According to HSE06 hybrid DFT, HfZr4MoN6 (space group P3m1) has an electronic DOS in a window of about ±0.4 eV centered on the Fermi energy of 0.306 states/eV per atom. According to HSE06 hybrid DFT, Ba₃AlO₅ (space group I4/mcm, No. 140) has an electronic DOS in a window of about ±0.4 eV centered on the Fermi energy of 0.590 states/eV per atom. At the r2SCAN meta-GGA level, an Ag dopant on a Mg site (Ag_Mg) in MgSc₃Ru₂ (space group P4/mmm, No. 123) (11.1% Ag) shows an electronic DOS in a window of about ±0.4 eV centered on the Fermi energy of 0.561 states/eV per atom. At the BEEF-vdW level, a neutral vacancy on the Ti sublattice (V_Ti) in Ti₂Ta₅ (space group I4/mmm, No. 139) (35-atom cell) shows an electronic DOS in a window of about ±0.4 eV centered on the Fermi energy of 1.292 states/eV per atom. According to DFT (PBEsol), a W dopant on a Si site (W_Si) (next to 6 Co and 3 Ti) in TiCoSi (space group P31m, No. 157) (1 in 9) has an electronic DOS in a window of about ±0.4 eV centered on the Fermi energy of 0.815 states/eV per atom. According to DFT (PBEsol), neutral H in an interstitial position (Hᵢ) in Nb₄VN₅ (space group P6̄m2, No. 187) (40-atom cell) has an electronic DOS in a window of about ±0.4 eV centered on the Fermi energy of 0.169 states/eV per atom. At the WC level, NiAgCu₆ (space group Pm, No. 6) shows an electronic DOS in a window of about ±0.4 eV centered on the Fermi energy of 0.440 states/eV per atom. According to r2SCAN-L, F substituting for N in Nb2WCN2 (space group P-6m2) (1 in 8) has an electronic DOS in a window of about ±0.4 eV centered on the Fermi energy of 0.321 states/eV per atom. According to r2SCAN meta-GGA, a Cu dopant on a Ni site (Cu_Ni) in SrVNiAs₂ (space group I4̄m2, No. 119) (1 in 5) has an electronic DOS in a window of about ±0.4 eV centered on the Fermi energy of 0.388 states/eV per atom, a DOS spin polarization near E_F of 55.51 %, a net spin magnetisation per cell of 6.096 μB and a largest local spin magnetic moment μ_spin of 1.621 μB. According to r2SCAN meta-GGA, SrHfP₂ (space group R3m, No. 160) has an electronic DOS in a window of about ±0.4 eV centered on the Fermi energy of 0.127 states/eV per atom. At the DFT-LDA level, a neutral vacancy on the Ir sublattice (V_Ir) (site 1 of 2) in CrIr₂Rh (space group I4̄m2, No. 119) (32-atom cell) shows an electronic DOS in a window of about ±0.4 eV centered on the Fermi energy of 1.020 states/eV per atom, a DOS spin polarization near E_F of 15.81 % and a largest local spin magnetic moment μ_spin of 1.303 μB. According to DFT (PBEsol), a neutral Ga vacancy (next to 2 Ga) in Sr3PdGa3 (space group P-1) (28-atom cell) has an electronic DOS in a window of about ±0.4 eV centered on the Fermi energy of 0.725 states/eV per atom. At the r2SCAN meta-GGA level, a neutral vacancy on the Mg sublattice (V_Mg) (site 2 of 3) in SrMg₅ (space group P4/mmm, No. 123) (54-atom cell) shows an electronic DOS in a window of about ±0.4 eV centered on the Fermi energy of 0.471 states/eV per atom. According to SCAN, SrPd4Ag (space group F-43m) has an electronic DOS in a window of about ±0.4 eV centered on the Fermi energy of 0.582 states/eV per atom. According to r2SCAN+SOC, neutral C in an interstitial position (Cᵢ) in RhZn₇ (space group Fm3̄m, No. 225) (32-atom cell) has an electronic DOS in a window of about ±0.4 eV centered on the Fermi energy of 0.281 states/eV per atom. According to r2SCAN meta-GGA, a neutral vacancy on the Si sublattice (V_Si) (site 2 of 5) in Zr₂Ti₆Si₇Ge (space group Cm, No. 8) (32-atom cell) has an electronic DOS in a window of about ±0.4 eV centered on the Fermi energy of 0.506 states/eV per atom.